Calculated properties

formula & method & remark & result \\
\hline
TaSi2 on Si(110), with segregated Ba & r2SCAN with HSE06 band edges & this method failed its lab check & φ$_{Bn}$ 0.46 eV; φ$_{Bp}$ 0.66 eV \\
HfC on Si(111) & r2SCAN with HSE06 band edges & this method failed its lab check & φ$_{Bn}$ 0.29 eV; φ$_{Bp}$ 0.83 eV \\
Nb$_3$Sn(110) [Pm$\bar{3}$n] contact on La$_2$Hf$_2$O$_7$(110) [Fd$\bar{3}$m] & r2SCAN+rVV10 with HSE06 band edges & this method failed a lab check: a barrier's change between two metals on one substrate & φ$_{Bn}$ 1.74 eV; φ$_{Bp}$ 4.17 eV \\
TiC(100) [Fm$\bar{3}$m] contact on La$_2$SiO$_5$(010) [P2$_1$/c] & r2SCAN+rVV10 with HSE06 band edges & this method failed a lab check: a barrier's change between two metals on one substrate & φ$_{Bn}$ 2.62 eV; φ$_{Bp}$ 3.62 eV \\
Ta(110) on Y2Si2O7(110) (thortveitite structure) & r2SCAN+rVV10 with HSE06 band edges & - & φ$_{Bn}$ 1.74 eV \\
HfOs on AlGaN2(0001) & r2SCAN with HSE06 band edges & this method failed its lab check & φ$_{Bn}$ 1.60 eV; φ$_{Bp}$ 2.59 eV \\
4H-SiC(0001)/V$_3$B$_2$ interface & r2SCAN with HSE06 band edges & this method failed its lab check & φ$_{Bn}$ 0.99 eV; φ$_{Bp}$ 2.15 eV \\
diamond(111)/V$_5$Si$_3$ interface & r2SCAN with HSE06 band edges & this method failed its lab check & φ$_{Bn}$ 3.72 eV; φ$_{Bp}$ 1.58 eV \\
FeNi(100) [P4/mmm] contact on RuSb$_2$(110) [Pnnm] & r2SCAN+rVV10 with HSE06 band edges & this method failed a lab check: a barrier's change between two metals on one substrate & φ$_{Bn}$ -0.04 eV; φ$_{Bp}$ 0.56 eV \\
NdSe(100) [Fm$\bar{3}$m] contact on ScNiSb(100) [F$\bar{4}$3m] & r2SCAN+rVV10 with HSE06 band edges & this method failed a lab check: a barrier's change between two metals on one substrate; 4f levels left out & φ$_{Bn}$ 0.11 eV; φ$_{Bp}$ 0.25 eV \\
CuAu(101)/tetragonal zirconia-type HfO$_2$(001) interface & r2SCAN+rVV10 with HSE06 band edges & - & φ$_{Bn}$ 1.87 eV \\
PrHg(110) [Pm$\bar{3}$m] contact on AgCuS(010) [Cmcm] & r2SCAN+rVV10 with HSE06 band edges & this method failed a lab check: a barrier's change between two metals on one substrate; 4f levels left out & φ$_{Bn}$ 0.60 eV; φ$_{Bp}$ 0.53 eV \\
NbSe$_2$(0001) [P6$_3$/mmc] contact on La$_2$O$_3$(0001) [P$\bar{3}$m1] & r2SCAN+rVV10 with HSE06 band edges & this method failed a lab check: a barrier's change between two metals on one substrate & φ$_{Bn}$ 4.40 eV; φ$_{Bp}$ 0.87 eV \\
4H-SiC(000$\bar{1}$)/TiIr$_3$ interface & r2SCAN with HSE06 band edges & this method failed its lab check & φ$_{Bn}$ 1.66 eV; φ$_{Bp}$ 1.48 eV \\
6H-SiC(000$\bar{1}$)/PtGe interface & r2SCAN with HSE06 band edges & this method failed its lab check & φ$_{Bn}$ 1.20 eV; φ$_{Bp}$ 1.71 eV \\
Pd$_{13}$Te$_3$(110) [Fd$\bar{3}$m] contact on AlSb(110) [F$\bar{4}$3m] & r2SCAN+rVV10 with HSE06 band edges & this method failed a lab check: a barrier's change between two metals on one substrate & φ$_{Bn}$ 0.79 eV; φ$_{Bp}$ 0.76 eV \\